Computed values

We ran HSE on a Hf–La defect pair (Hf_Al–La_Al) in sapphire (alumina) (charge 0, spin 1/2, about C3 symmetry, nucleus: O with 2 Al at 1.83 to 1.84 Å, 1 Hf at 2.11 Å and 1 La at 2.48 Å, 2.11 Å from the atom with the most spin, mean of 3 alike) and found that its ¹⁷O A-tensor eigenvalue of smallest magnitude is 1.54 MHz, its oxygen-17 hyperfine interaction tensor eigenvalue with the middle absolute value is 1.92 MHz, its ¹⁷O principal hyperfine coupling constant (largest in magnitude) is -9.14 MHz and its core-polarization contribution to the ¹⁷O isotropic hyperfine coupling constant is 1.66 MHz.
We ran HSE on a Zn substitutional on Mg (Zn_Mg) in rutile magnesium fluoride (remark: this charge state isn't settled) and found that its magnitude of the Zn displacement from its lattice site for defect charge -2 is 0.92 Å.
We ran r2SCAN+rVV10 on tetragonal P42/nmc Hf0.5Zr0.5O2 with Ba substituting 6.25% of the cation sites and charge-compensating vacancies on 3.12% of the O sites (clamped to the polar phase's (111) plane at 0% biaxial strain, in its own lowest orientation, one quasi-random Hf15Zr15Ba2O62 cell) (remark: the tetragonal cell is distorted, and is tetragonal only on average) and found that its cell volume normalized per cation site is 34.27 Å³ and its in-plane film stress, averaged over the two in-plane directions (tensile > 0) is 1.0 GPa.
We ran rev-vdW-DF2 on the reaction Sc(Cp)* → Sc(cyclo[CCHCHCHCH])* + H* on Al/Sc-terminated Al3Sc(111) precovered with 6.9 Sc per nm² (1.16 nm² cell) (remark: this method missed its lab check on clean surfaces' barriers; the program warned about an electronic state) and found that its activation energy from the adsorbed reactant is 0.38 eV and its Ea of the reverse step, with the products adsorbed apart as the reference is 1.24 eV.
We ran r2SCAN+rVV10 on the band of the O-H stretch of weakly hydrogen-bonded OH bonded to three La (the higher in wavenumber of 2 such; one mode per cell) at the reacting site before the step O-HfCl3* + H2O → O-HfCl2(OH)* + HCl (earlier: HfCl4 binds at O-H and loses Cl as HCl) on hydroxylated hexagonal La2O3(0001) surface with 10.0 OH/nm² (1.2 nm² cell) (remark: such values missed their lab check in r2SCAN+rVV10; one of several forms of this termination) and found that its harmonic frequency ω is 3734 1/cm and its harmonic frequency with H replaced by D is 2718 1/cm.
We ran r²SCAN on Al on Zr's site next to La on Zr's site in monoclinic ZrO2 (P21/c) (charge -2, atom: O with 1 Al at 1.84 Å, 1 Zr at 2.07 Å and 1 La at 2.32 Å, 1.8 Å from the defect) and found that its ground-state Bader charge of O is -1.43 e and its O Bader charge variation ΔQ with respect to the perfect lattice is -0.13 e.
We ran r²SCAN on V_O with 2 N substituted for 2 adjacent O near the amorphous SiO2/amorphous InGaZnO4 interface (model 2) (0.5 Å into the amorphous InGaZnO4 from interface 2) (remark: one site in one model; the glass itself may hold the carrier; involves a charge at which two N have bonded as N2 or its anion; the defect moves or rebonds away from this site; an unsure charge correction; the same calculation in HSE06 missed its lab check) and found that its (+6/+5) charge transition level above the VBM of amorphous InGaZnO4 is 0.34 eV.
When an ordered substitutional alloy with P occupying 1/8 of the N sites in titanium nitride (Fm-3m) (neutral Ti8N7P cell of symmetry Fm-3m, in tension along [100], other stresses relaxed) is calculated with RPBE, the true stress in tension at 1% strain is 4.13 GPa, the true stress in tension at 2.5% strain is 9.50 GPa, the true stress in tension at 5% strain is 16.5 GPa, the true stress in tension at 7.5% strain is 21.4 GPa, the true stress in tension at 10% strain is 24.4 GPa and the true stress in tension at 12.5% strain is 25.3 GPa.